Calculated properties

formula	symmetry	system	method	remark	result
CuAu-ordered GaAlAs2	-	yttrium incorporated on the gallium sublattice (Y_Ga), chemically ordered alloy, elemental reservoirs (Δμi = 0 for all species)	r2SCAN with HSE06 band edges	not checked against measurements	formation energy with Fermi level in mid gap -0.60 eV; most stable charge with Fermi level in mid gap 0.00 e
HfO2	Pca21	Ti on Hf's site, in its lowest form at each charge	HSE06	the supercell may bias an open shell's anisotropy; not checked against measurements	change in formation energy at a hydrostatic volume change of -1.5% (charge -2, Fermi level at the valence band top) 88 meV; change in formation energy at a hydrostatic volume change of +1.5% (charge -2, Fermi level at the valence band top) -80 meV; change in formation energy at -2% biaxial strain in the (001) plane (charge -2, Fermi level at the valence band top) 39 meV; change in formation energy at +2% biaxial strain in the (001) plane (charge -2, Fermi level at the valence band top) -103 meV; change in formation energy at -1% strain under uniaxial stress along [100] (charge -2, Fermi level at the valence band top) -32 meV; change in formation energy at +1% strain under uniaxial stress along [100] (charge -2, Fermi level at the valence band top) 28 meV
amorphous InGaZnO_x (In/Ga/Zn molar ratio 1/3/2)	-	O atom (bonded to 2 Ga and 1 Zn; 3.33 Å from the defect) at an O vacancy holding one H (charge +1; as H on metal; the missing O was bonded to 2 In and 1 Ga; nearest metals Ga at 1.8 Å, In at 2.1 Å, In at 2.2 Å, Ga at 3.1 Å and Ga at 3.2 Å)	r2SCAN	not checked against measurements; a learned potential made the glass; without the cell's charged background, about 0.2 eV higher per unit of positive charge; with the core hole its sign may differ	initial-state O 1s binding-energy shift (relative to its element's mean in the defect-free film) -0.42 eV; initial-state O 1s binding-energy shift (relative to the same atom without the defect) 0.14 eV
Sn in place of one Si atom 6.1 Å below the Si-terminated CoSi2(111) surface	-	-	BEEF-vdW on rescaled rev-vdW-DF2 geometries	the same calculation in rev-vdW-DF2 missed its lab check on pure metals; the thin clean slab is slightly more stable with its upper planes slid	substitution energy (Sn taken from solid α-Sn, Si returned to solid Si) 1.80 eV
ZnCl2* → ZnCl* + Cl* on Rh(111) precovered with 11.9 Zn/nm²	-	periodic surface cell of 1.01 square nanometres	RPBE//rev-vdW-DF2	the surface itself rearranges; the layer rearranges into a higher form than its reference, and a lower one may exist	reverse activation barrier from the separately adsorbed products 0.15 eV
zincblende BN	-	iron interstitial (Fe_i)	r2SCAN with HSE06 band edges	a lower state may be missing; a further charge may be stable	highest stable charge 2 e; lowest stable charge -1 e
Ni(CO)(a) → Ni(a) + CO(a) on the NiAl(110) surface terminated by both Al and Ni	-	-	r2SCAN+rVV10//rev-vdW-DF2	this method puts whole depositions too far uphill	reaction energy (each species adsorbed separately) 0.44 eV
decomposition of surface-bound CH3CH(CH2)NC to surface-bound CH3C(CH2)NC and hydrogen adatom on Ni(111)	-	-	rev-vdW-DF2	not checked against measurements	reaction energy (each species adsorbed separately) -0.30 eV
gas-phase dissociation RuCpEt⁻ → RuCp⁻ + C2H5	-	-	ωB97M-V//ωB97X-D3(BJ)	not checked against measurements; a ground state's spin is unsure	dissociation energy at 0 K 2.99 eV
unsupported (010) nanosheet comprising 2 cationic layers of orthorhombic Pca21-ZrO2	-	c as the polar axis, 2 O removed from each side per 27 Å² cell, 2 F added for every O removed	one-shot HSE06 on r2SCAN+rVV10 orbitals and geometries	not checked against measurements; the film left that phase as it relaxed, and what it became depends on the search	excess energy per surface area (mean of both faces, relative to the crystal and free HF and H2O at 0 K) -1.452 J/m²; energy relative to the bulk monoclinic (P21/c) phase and free HF and H2O at 0 K -1152.9 meV per cation
chlorine-on-oxygen substitutional defect in amorphous indium-gallium-zinc oxide (In:Ga:Zn molar ratio of 5:1:3)	-	O site, original bond lengths 2.10 Å (Zn) and 2.10, 2.12, 2.33 Å (In), Fermi energy at the CBM, relative to ½Cl2 and ½O2	HSE06	a learned potential made the glass; not checked against measurements; one site in one model	formation energy (charge +1) 1.38 eV
freestanding 6-cation-layer (-201) slab cleaved from bulk C2/m β-Ga2O3	-	indexed on a 12.2 × 3.0 × 5.8 Å cell, 2×1 cell, with 1 × (3 O replaced by 2 N) on each face per 45 Å² cell	one-shot HSE06 on r2SCAN+rVV10 orbitals and geometries	not checked against measurements; the k-mesh can miss a band edge	ionisation energy (mean of both faces) 7.56 eV; electron affinity (mean of both faces) 4.25 eV; theoretical band gap (counting any surface states) 3.32 eV
gaseous GeI4	-	-	PBE0-D3(BJ)	-	Ge-I distance (centre to ligand) 2.504 Å; intrinsic atomic orbital charge on the central Ge 0.35 e; Bader charge on the central Ge 1.04 e
Ti-for-Sc substitution at the Σ11 (113) symmetric [1-10] tilt GB in Al3Sc (L1_2)	-	1 solute atom per 1.11 nm²	r2SCAN	not checked against measurements	Rice-Wang change in the work of separation per solute atom (negative if embrittling) (solute at its most stable site on either fracture surface) 0.03 eV; change in the work of separation per area (solute at its most stable site on either fracture surface) 0.00 J/m²; free-surface segregation energy from a substitutional site in bulk Al3Sc (negative if bound) (solute at its most stable site on either fracture surface) -0.15 eV
the Pt-rich antiphase boundary on (1 1 1) with displacement vector 1/2[1 0 0] in fluorite PtAl2	-	-	RPBE	not checked against measurements	antiphase boundary energy (at the chemical potential of elemental Al) 0.541 J/m²
amorphous Ga-Zn oxide (Ga:Zn = 5:1)	-	Ga atom (bonded to 4 O; 3.28 Å from the defect) at an O vacancy (charge 0; the missing O was bonded to 3 Ga; nearest metals Ga at 1.6 Å, Ga at 1.6 Å, Ga at 2.3 Å, Ga at 3.3 Å and Ga at 3.7 Å)	LAK on r2SCAN geometries	such values missed their lab check; a learned potential made the glass	quadrupole coupling C_Q of ⁷¹Ga 22.4 MHz